Computed values

According to r2SCAN+rVV10, MnFeO3(OH) in Pm has a density of 4.89 g/cm³, an energy above competing phases of 39 meV/atom and a cohesive energy of 4.86 eV/atom.
According to r2SCAN+U, lutetium iron garnet (Lu3Fe5O12) has a density of 7.15 g/cm³ and an energy above competing phases of 10 meV/atom. In experiments on it, the density is 7.14 g/cm³ (garnet, X-ray density).
At the r2SCAN+rVV10 level, Tl3VO4 in I-42m shows a density of 7.39 g/cm³, an energy above competing phases of 103 meV/atom and a cohesive energy of 4.51 eV/atom.
At the r2SCAN meta-GGA level, ReIr in Pmma shows a density of 21.98 g/cm³, a cohesive energy of 7.65 eV/atom and a states at Fermi level of 0.45 per eV per atom.
According to DFT (PBE), Sc2OS in P63/mmc has a density of 4.00 g/cm³, a cohesive energy of 5.93 eV/atom and a states at Fermi level of 0.15 per eV per atom.
According to r2SCAN meta-GGA, Al3PSe3 in Cm has a density of 3.52 g/cm³, an energy above competing phases of 19 meV/atom and a cohesive energy of 4.02 eV/atom.
At the DFT (PBE) level, CdSb2O6 in P-31m shows a density of 6.21 g/cm³, an energy above competing phases of -68 meV/atom and a cohesive energy of 4.09 eV/atom.
At the r2SCAN+rVV10 level, Hg3Cd6S8 in C2 shows a density of 5.93 g/cm³, an energy above competing phases of 26 meV/atom and a cohesive energy of 2.63 eV/atom.
According to r2SCAN meta-GGA, Cs6Cr5S8 in Cm has a density of 3.59 g/cm³, an energy above competing phases of 31 meV/atom and a cohesive energy of 3.48 eV/atom.
According to r2SCAN meta-GGA, cubic antiperovskite PdCu3N has a density of 9.10 g/cm³, an energy above competing phases of 128 meV/atom, a cohesive energy of 4.07 eV/atom and a states at Fermi level of 0.058 per eV per atom.
At the r2SCAN meta-GGA level, Na2MgPb in P63/mmc shows a density of 4.05 g/cm³, an energy above competing phases of -32 meV/atom, a cohesive energy of 1.92 eV/atom and a states at Fermi level of 0.02 per eV per atom.
According to r2SCAN meta-GGA, MnBe3 in P63/mmc has a density of 3.78 g/cm³, an energy above competing phases of 73 meV/atom, a cohesive energy of 3.76 eV/atom and a states at Fermi level of 0.29 per eV per atom.
At the r2SCAN meta-GGA level, Mn3Ru2RhSi3 in Amm2 shows a density of 7.51 g/cm³, an energy above competing phases of 7 meV/atom, a cohesive energy of 5.24 eV/atom and a states at Fermi level of 0.42 per eV per atom.
According to r2SCAN meta-GGA, CsTa(BO3)2 in I41/amd has a density of 4.60 g/cm³, an energy above competing phases of 78 meV/atom and a cohesive energy of 6.52 eV/atom.
At the r2SCAN meta-GGA level, TiBeSi in P63/mmc shows a density of 3.74 g/cm³, an energy above competing phases of 36 meV/atom, a cohesive energy of 4.94 eV/atom and a states at Fermi level of 0.24 per eV per atom.
At the r2SCAN+rVV10 level, beta-SrBr2 in Fm-3m shows a density of 4.13 g/cm³ and a cohesive energy of 4.03 eV/atom. Measurements on SrBr2 (P4/n) find a density of 4.22 g/cm³ (288 to 298 K) and a cohesive energy of 264.7 kcal/mol.
According to r2SCAN meta-GGA, CuAuF6 in R-3 has a density of 5.96 g/cm³ and a cohesive energy of 2.94 eV/atom.
At the r2SCAN+U level, Sr3FeRuO7 in I4mm shows a density of 5.59 g/cm³, an energy above competing phases of 39 meV/atom and a states at Fermi level of 0.08 per eV per atom.
At the DFT (PBE) level, LiGdO2 in Pnma shows a density of 6.19 g/cm³, an energy above competing phases of -6 meV/atom and a cohesive energy of 5.74 eV/atom.
At the r2SCAN meta-GGA level, CeFe2B2C in I4/mmm shows a density of 6.80 g/cm³, an energy above competing phases of 62 meV/atom, a cohesive energy of 5.89 eV/atom and a states at Fermi level of 0.53 per eV per atom.
According to r2SCAN meta-GGA, La2Pt5Si3 in Ibam has a density of 11.93 g/cm³, an energy above competing phases of 25 meV/atom, a cohesive energy of 6.18 eV/atom and a states at Fermi level of 0.36 per eV per atom.
According to DFT (PBE), Re2Os5B4 in R3m has a density of 17.79 g/cm³, an energy above competing phases of 52 meV/atom, a cohesive energy of 7.71 eV/atom and a states at Fermi level of 0.43 per eV per atom.
According to r2SCAN+U, CrWOF4 in P-1 has a density of 6.43 g/cm³ and an energy above competing phases of 117 meV/atom.
According to r2SCAN meta-GGA, Sr7Ti2O11 in C2/m has a density of 4.94 g/cm³, an energy above competing phases of 33 meV/atom and a cohesive energy of 5.86 eV/atom.
At the r2SCAN meta-GGA level, LaCuGa3 in I4mm shows a density of 7.18 g/cm³, an energy above competing phases of -44 meV/atom, a cohesive energy of 3.88 eV/atom and a states at Fermi level of 0.30 per eV per atom.
According to r2SCAN meta-GGA, VRu2Pd in P63/mmc has a density of 10.69 g/cm³, a cohesive energy of 5.34 eV/atom and a states at Fermi level of 1.18 per eV per atom.
According to r2SCAN+U, Ni7V2O11 in Cm has a density of 5.86 g/cm³ and an energy above competing phases of 56 meV/atom.
According to r2SCAN+rVV10, Rb2SiSeS2 in C2/m has a density of 3.14 g/cm³, an energy above competing phases of -1 meV/atom and a cohesive energy of 3.82 eV/atom.
According to r2SCAN+rVV10, TlRe3Te4Cl2 in I-4m2 has a density of 7.86 g/cm³ and a cohesive energy of 4.32 eV/atom.
According to r2SCAN+rVV10, TlBi2O4Br in P4/nbm has a density of 9.23 g/cm³, an energy above competing phases of -12 meV/atom and a cohesive energy of 3.74 eV/atom.
At the r2SCAN+rVV10 level, RaBa2Sb2 in Pnma shows a density of 5.52 g/cm³, an energy above competing phases of 13 meV/atom and a cohesive energy of 3.58 eV/atom.
According to r2SCAN meta-GGA, Th3Co2Si7 in Cmmm has a density of 7.83 g/cm³, an energy above competing phases of 55 meV/atom, a cohesive energy of 5.62 eV/atom and a states at Fermi level of 0.29 per eV per atom.